Simulation summary

According to optB88-vdW, Ti$_{5}$Pt$_{5}$Ge$_{2}$Si$_{3}$ (space group Imm2) (remark: doubtful: it includes the strain energy of another functional's geometry) has a formation energy of -0.9 eV/atom.
According to HSE12s, the (1 1 0) facet of HgSb$_{2}$ (space group I4$_{1}$/amd) (8.2 Å thick film) has an ionization potential of 4.5 eV.
According to HSE06, a neutral missing tellurium atom ($\mathrm{v_{Te}}$) (7-fold site) in Sc$_{7}$Ge$_{2}$Te$_{2}$ (space group Imm2) (supercell size: 33 atoms) has a density of states within about 0.4 eV of the Fermi level of 0.642 states/eV per atom.
At the vdW-DF3-opt2 level, the (11-20) surface of In5NP4 (space group R3m) (8.1 Å film) shows an electron affinity of 4.6 eV.
At the PBEsol level, Ni3AgAl4 (space group P4/mmm) shows an elastic constant C33 of 180.0 GPa, an elastic constant C44 of 89.12 GPa, a Poisson's ratio (Hill average) of 0.311, a longitudinal speed of sound in a polycrystal of 6.088 km/s, a transverse speed of sound in a polycrystal of 3.188 km/s and an elastic Debye temperature of 454.3 K.
According to optPBE-vdW, Pd substituting for Co in CaCo2BP (space group I4mm) (1 in 10) has a density of states within about 0.4 eV of the Fermi level of 0.456 states/eV per atom.
According to r2SCAN+SOC, a molybdenum atom occupying a tantalum lattice site ($\mathrm{Mo_{Ta}}$) in TaAu$_{5}$ (space group Amm2) (1/6 substitution) has a density of states within about 0.4 eV of the Fermi level of 0.508 states/eV per atom.
At the HSE12s level, a nanosheet of SnGeSSe$_{3}$ (space group P2$_{1}$/m) (N = 2 layers) shows an ionization potential of 6.4 eV.